crystal, space group, case, functional, remark, result
NbNi3, P63/mmc, -, r2SCAN+rVV10, -, DOS within ~0.4 eV of EF 0.566 states/eV per atom
Ca2RhPt3, No. 166, "neutral oxygen interstitial defect (O(i)), 24-atom simulation cell", r2SCAN+D3(BJ)-ATM, -, DOS within ~0.4 eV of EF 0.466 states/eV per atom
CaPd4Bi2, P42/mnm, "Sr substituting for Ca, 1 in 4", DFT (PBEsol), -, DOS within ~0.4 eV of EF 0.532 states/eV per atom
Sc3C2Sb, No. 194, "niobium atom occupying a scandium lattice site (Nb(Sc)) (3-fold site), 1 out of 18", r2SCAN+D3(BJ)-ATM, "doubtful: the cells may differ in a second way, such as a distortion that only some of them made, so their differences needn't come from the stated change", DOS within ~0.4 eV of EF 0.318 states/eV per atom
Zr4Ru, No. 87, "neutral zirconium monovacancy (V(Zr)), 25-atom simulation cell", DFT (r2SCAN), -, DOS within ~0.4 eV of EF 0.984 states/eV per atom
V11Pt, No. 71, -, DFT (r2SCAN), -, DOS within ~0.4 eV of EF 1.098 states/eV per atom
V4Rh4Co, No. 139, "copper atom occupying a rhodium lattice site (Cu(Rh)), 1 out of 12", DFT (PBEsol), -, DOS within ~0.4 eV of EF 1.105 states/eV per atom
Au5In, No. 10, -, DFT (r2SCAN), -, DOS within ~0.4 eV of EF 0.295 states/eV per atom
Sr2IrAuC, No. 123, "boron atom occupying a carbon lattice site (B(C)), 1 out of 6", HSE03, -, DOS within ~0.4 eV of EF 0.303 states/eV per atom
La2AgAl7, No. 115, "tin atom occupying an aluminum lattice site (Sn(Al)) (site 2 of 5), 1 out of 28", vdW-DF-cx, -, DOS within ~0.4 eV of EF 0.404 states/eV per atom
ordered HfSSe0.25Te0.75, No. 156, "bromine atom occupying a sulfur lattice site (Br(S)) (site 2 of 4), 1 out of 12", DFT (r2SCAN), -, DOS within ~0.4 eV of EF 0.300 states/eV per atom
Ba2Ag4InSn3, No. 21, "cadmium atom occupying a tin lattice site (Cd(Sn)) (5-fold site), 1 out of 9", r2SCAN+SOC, -, DOS within ~0.4 eV of EF 0.469 states/eV per atom
Sr2Au3AgGa4, No. 21, "indium atom occupying a gold lattice site (In(Au)) (5-fold site), 1 out of 9", vdW-DF2, -, DOS within ~0.4 eV of EF 0.541 states/eV per atom
CaFe2Si2, No. 139, -, DFT (LDA), -, DOS within ~0.4 eV of EF 0.911 states/eV per atom; spin polarization P close to the Fermi level -46.09 %; highest spin moment of any atom 1.276 μ_B
VPt5Ni6, No. 71, "neutral platinum monovacancy (v(Pt)) (site 3 of 3), 36-atom simulation cell", hybrid DFT (HSE06), -, DOS within ~0.4 eV of EF 0.757 states/eV per atom
ordered Hf0.5Ti0.5WO4, No. 71, -, DFT (r2SCAN), -, DOS within ~0.4 eV of EF 0.320 states/eV per atom
WIr2Al, No. 123, -, hybrid DFT (HSE06), -, DOS within ~0.4 eV of EF 0.178 states/eV per atom; shear modulus (VRH average) 193.6 GPa; polycrystalline Young's modulus (Hill) 481.6 GPa; elastic stiffness coefficient c11 636.1 GPa; elastic stiffness coefficient c12 130.6 GPa; elastic stiffness coefficient c13 200.1 GPa
Ta3W5, No. 229, -, hybrid DFT (HSE06), -, DOS within ~0.4 eV of EF 0.520 states/eV per atom; ω_max(Γ) of the simulation cell 210.7 cm-1; enthalpy of mixing ΔH_mix with respect to pure Im-3m tungsten and Im-3m tantalum -94.87 meV atom⁻¹
Ca4RhPd3, No. 123, "neutral palladium monovacancy (V(Pd)) (site 3 of 3), 32-atom simulation cell", DFT (r2SCAN), -, DOS within ~0.4 eV of EF 0.383 states/eV per atom
RuNi5, No. 38, -, DFT (r2SCAN), -, DOS within ~0.4 eV of EF 1.232 states/eV per atom; spin polarization P close to the Fermi level -53.82 %; highest spin moment of any atom 1.085 μ_B
Sc2ZnAl3, No. 166, "lutetium atom occupying a scandium lattice site (Lu(Sc)), 1 out of 8", BEEF-vdW, -, DOS within ~0.4 eV of EF 0.685 states/eV per atom
ZrIrGe, No. 62, -, hybrid DFT (HSE06), -, DOS within ~0.4 eV of EF 0.435 states/eV per atom; shear modulus (VRH average) 105.8 GPa; polycrystalline Young's modulus (Hill) 270.7 GPa; isotropic Poisson ratio (VRH) 0.280; longitudinal sound speed in the polycrystalline material 5.399 km s⁻¹; polycrystalline transverse sound velocity 2.987 km s⁻¹
Mo3S3I, No. 148, "tellurium atom occupying an iodine lattice site (Te(I)), 1 out of 4", r2SCAN-L, -, DOS within ~0.4 eV of EF 0.624 states/eV per atom
TiMoS2Se2, Pm, "I substituting for S (site 3 of 4), 12.5% I", rVV10, -, DOS within ~0.4 eV of EF 0.481 states/eV per atom
Pd6CuGa, No. 123, "neutral nitrogen interstitial defect (N(i)), 32-atom simulation cell", r2SCAN+D3(BJ)-ATM, "doubtful: the cells may differ in a second way, such as a distortion that only some of them made, so their differences needn't come from the stated change", DOS within ~0.4 eV of EF 0.791 states/eV per atom
Sc4RhZnGa2, No. 166, "neutral gallium-on-rhodium antisite defect (Ga(Rh)), 32-atom simulation cell", DFT (LDA), -, DOS within ~0.4 eV of EF 0.577 states/eV per atom
Sc2Mn3Al, No. 166, -, AM05, -, DOS within ~0.4 eV of EF 0.988 states/eV per atom
YMoO4, I41/amd, -, DFT (LDA), -, DOS within ~0.4 eV of EF 0.598 states/eV per atom; spin polarization P close to the Fermi level 40.49 %; highest spin moment of any atom 0.661 μ_B
ordered PtSe1.6Te0.4, No. 156, "antimony atom occupying a selenium lattice site (Sb(Se)) (site 5 of 8), 1 out of 24", HSE06+D3(BJ), -, DOS within ~0.4 eV of EF 0.210 states/eV per atom
SnSi6C, No. 156, "neutral carbon-on-silicon antisite defect (C(Si)) (site 2 of 6), 32-atom simulation cell", DFT (LDA), "doubtful: the k-mesh, or the interpolation on it, may be too coarse", DOS within ~0.4 eV of EF 0.175 states/eV per atom
ScNi5, No. 191, -, SCAN, -, DOS within ~0.4 eV of EF 0.857 states/eV per atom; spin polarization P close to the Fermi level -45.58 %; highest spin moment of any atom 0.487 μ_B
Ag3Zn4Al2, No. 12, -, r2SCAN+D4, -, DOS within ~0.4 eV of EF 0.292 states/eV per atom